Compound & Case & Functional & Remark & Isotropic part of the ²⁹Si hyperfine tensor [MHz] & Axial component b of the ²⁹Si hyperfine tensor (A∥ = a + 2b) [MHz] \\
\hline
Si & Al_i defect, charge +2, spin 1/2, about Td symmetry, nucleus: Si with 4 Si at 2.35 to 2.36 Å, 4.85 Å from the atom with the most spin, mean of 4 alike & DD-PBE0 on HSE06 geometries & the isotropic part lacks core polarization & -52.6 & -6.07 \\
4H-SiC & N_i defect, 4H polytype, charge +2, spin 1/2, about Cs symmetry, nucleus: Si with 4 C at 1.84 to 1.90 Å, 2.65 Å from the atom with the most spin & PBEsol on HSE06 geometries & the isotropic part lacks core polarization & -47.5 & -13.2 \\